Simulation summary

| Crystal | Case | Method | Remark | Result |
|---|---|---|---|---|
| gas-phase dissociative electron attachment e⁻ + TeMeCl → TeCl⁻ + CH3 | - | B2GP-PLYP-D3(BJ)//ωB97X-D3(BJ) | not checked against measurements | thermochemical threshold energy at 0 K -0.10 eV |
| tetragonal (P42/nmc) phase of HfO2 doped with Gd on 12.5% of cation sites, with 3.12% of the O sites vacant for charge compensation | cell and ions relaxed to zero stress, single Hf28Gd4O62 SQS cell | r2SCAN+rVV10 | the tetragonal cell is distorted, and is tetragonal only on average | effective coordination number of Gd 7.8; mean bond length of Gd 2.363 Å; effective coordination number of Hf 6.6; mean bond length of Hf 2.133 Å; effective coordination number of O 3.4; mean bond length of O 2.153 Å |
| InGaZnO4 in a low-density amorphous state at 4.75 g/cm³ | Zn atom (bonded to 3 O; 3.89 Å from the defect) at an O vacancy (charge 0; the missing O was bonded to 2 Ga and 1 Zn; nearest metals Ga at 2.1 Å, Ga at 2.4 Å, Zn at 2.6 Å, In at 3.6 Å and In at 3.6 Å) | r²SCAN | not checked against measurements; a learned potential made the glass; with the core hole its sign may differ | initial-state Zn 1s binding-energy shift (relative to its element's mean in the defect-free film) 0.49 eV; initial-state Zn 1s binding-energy shift (relative to the same atom without the defect) 0.06 eV |
| amorphous SiO2 with 4.1 OH per nm² | H2O adsorbed on a full inhibitor layer of ethanol (bound by EtOH + OH* → C2H5O* + H2O; 3.4 per nm²), 1.45 nm² cell | r2SCAN+rVV10 | one patch of a glass that a learned potential made; the slab has a lower form | shortest distance from the molecule's O to the surface's H 1.69 Å; shortest distance from the molecule's H to the surface's O 1.85 Å; net Bader charge of the adsorbed molecule 0.00 e |
| the aqueous conversion of [WO2(C2H4NO2)(OH)(H2O)] (distorted octahedral, singlet, ligand bound by 1 amine N and 1 carboxyl O) to [WO2(C2H5NO2)(OH)2(H2O)] (octahedral, singlet, ligand bound by 1 carboxyl O, protonated at amine N) | balanced by liquid water; ligand, in any protonation state: glycinate | PBE0-D3(BJ)/SMD//B3LYP-D4 with no outer waters | not checked against measurements | standard Gibbs energy change at 25 °C 2.3 kJ/mol |
| adsorbate-free Ir (111) facet | surface Ir atom (bonded to H and 9 Ir; level with the adsorbate-free surface's top heavy atom; one of 6 alike) beside reacted RuCp2 (split into C10H8Ru (on Ir) and 2 × H (on Ir)), 0.98 nm⁻² coverage | PBEsol ΔSCF on r2SCAN+rVV10 geometries | its lab check passed, but had no case like this; other products may be lower | core-level Ir 4f7/2 binding energy (from the Fermi level, calibrated to one measured line) 60.35 eV; core-level Ir 4f7/2 binding-energy shift (relative to the substrate's own line) -0.46 eV |
| gas-phase reaction RhCl3 + SiH4 → RhHCl2 + SiH3Cl | - | ωB97M(2)//PBE0-D3(BJ) | not checked against measurements; a ground state's spin is unsure | reaction enthalpy at 298 K -87.4 kJ/mol |
| gas-phase dissociative ionization e⁻ + GeMe3(NHtBu) → GeMe2(NHtBu)⁺ + CH3 + 2 e⁻ | - | ωB97M-V//ωB97X-D3(BJ) | not checked against measurements | thermochemical threshold energy at 0 K 8.97 eV |
| reaction Mo(PhMe)2(g) + 3 NH3(g) → Mo(s) + 11/2 C2H4(g) + 3 HCN(g) | - | RPBE//rev-vdW-DF2 | this method missed its lab check, putting depositions too far uphill | electronic reaction energy 5.73 eV; reaction free energy with each gas at 1 bar (200 °C) 1.31 eV; reaction free energy with each gas at 1 bar (300 °C) 0.49 eV; reaction free energy with each gas at 1 bar (400 °C) -0.31 eV |
| monoclinic hafnia | Te_O, O site surrounded by 4 Hf atoms averaging 2.20 Å away, m_tot(q = +5) = 1 μB, m_tot(q = +4) = 0 μB, q = +5 not in its ground-state configuration | HISS | it has rearranged away from the named sites; one charge is never the lowest (negative U); an unsure charge correction; such values missed their lab check | relaxation energy (charge +5, from the geometry of charge +4) 1.01 eV; Huang Rhys factor (charge +5, from the geometry of charge +4) 35; effective phonon energy (charge +5, along the +5/+4 configuration coordinate) 23 meV; relaxation energy (charge +4, from the geometry of charge +5) 1.25 eV; Huang Rhys factor (charge +4, from the geometry of charge +5) 43; effective phonon energy (charge +4, along the +5/+4 configuration coordinate) 24 meV |
| acid dissociation [NbOF(OH)2(H2O)2] ⇌ [NbOF(OH)3(H2O)]⁻ + H⁺ in water | - | ωB97M-V/SMD//B3LYP-D4 with 12 explicit outer waters | this method missed its lab check; the method's mean absolute error on like measurements is 1.6 log units | pKa at 25 °C 7.4; standard Gibbs energy of reaction at 25 °C 42.4 kJ/mol |
| Al(acac)* → Al* + acac* on the Ru(10-11) surface | acac: acetylacetonate | harmonic transition-state theory on r2SCAN+rVV10//rev-vdW-DF2 | the same calculation in rev-vdW-DF2 missed its lab check on barriers; the barrier may be too low, as DFT didn't follow the whole path | log10 of the forward rate constant in s⁻¹ (200 °C) -1.9; log10 of the forward rate constant in s⁻¹ (300 °C) 0.8; log10 of the forward rate constant in s⁻¹ (400 °C) 2.7; log10 of the backward rate constant in s⁻¹ (300 °C, per site at unit coverages) 1.1 |